First-principles data

r²SCAN+rVV10 predicts that a fluorinated rutile SnO2(110) slab (initially 4.7 terminal F nm⁻² and 4.7 μ-F nm⁻²) with 4.7 O nm⁻² exchanged for 2 F each (surface unit cell of 1.29 nm²) (remark: a rebuilt layer, which a real surface needn't reach; sensitive to the slab's thickness) has a pre-modification mean Bader charge of surface Sn that becomes bonded to 1 added F of 2.65 e, a mean net atomic charge (Bader) after modification, surface Sn with 1 added F neighbors of 2.68 e, an average bond length d_avg of unbroken back bonds to F and O (pre-modification, surface Sn that bonds to 1 added F) of 2.064 Å and a mean interatomic distance along the retained back-bonds between surface Sn bound to 1 newly introduced F and its F and O neighbours, following modification of 2.053 Å.
LAK predicts that tetragonal In1 La2 Ni2 (space group P4/mbm) (crystal structure from r2SCAN) has a ballistic-limit conductance per cross-sectional area, current crossing the (001) plane of 0.498 ×10¹⁵ S/m², a ballistic-limit conductance per cross-sectional area, current crossing the (100) plane of 0.412 ×10¹⁵ S/m², a ballistic-limit conductance per cross-sectional area, current crossing the (110) plane of 0.430 ×10¹⁵ S/m², a ballistic-limit conductance per cross-sectional area, current crossing the (101) plane of 0.502 ×10¹⁵ S/m² and a ballistic-limit conductance per cross-sectional area, current crossing the (111) plane of 0.502 ×10¹⁵ S/m².